Computed values

| compound | space group | case | functional | remark | ionization potential [eV] | experimental value |
|---|---|---|---|---|---|---|
| Y2Bi2Se3Te3 | Cm | sheet, 2 layers | PBE+D3(BJ) | doubtful | 3.80 | - |
| anatase TiO2 | I41/amd | (110) surface, 4.0 Å film | DFT (LDA) | - | 6.26 | TiO2 (anatase, I41/amd): ionisation energy 7.3 eV (valence band maximum relative to vacuum) |
| MoSSe | P-3m1 | sheet, 2 layers | PBE+D3(BJ) | - | 4.50 | - |
| ordered Si0.5Sn0.5 | P63mc, no. 186 | (11-20)-oriented surface, 6.3-Å-thick slab passivated with hydrogen | DFT-r2SCAN | - | 5.20 | - |
| Bi2O2Te | I4/mmm | (101) surface, 11.3 Å film | PBE+D3(BJ) | - | 4.09 | - |
| rock-salt ZnO | Fm-3m, no. 225 | (110)-oriented surface, d_slab = 12.1 Å | DFT-HSE06 | - | 6.18 | ZnO (P63mc): ionisation energy 7.82 eV (photothreshold) |
| rutile SnO2 | - | (100)-oriented surface, d_slab = 7.2 Å | HSE06@PBE | doubtful: the step to a band edge, which was taken from another method's bands, may not hold here | 9.18 | SnO2 (P42/mnm): ionisation energy 7.9 eV |
| B4 MgO | - | (10-10)-oriented surface, d_slab = 8.6 Å | DFT (LDA) | - | 5.54 | MgO (Fm-3m): ionisation energy 6.7 eV (MIES) |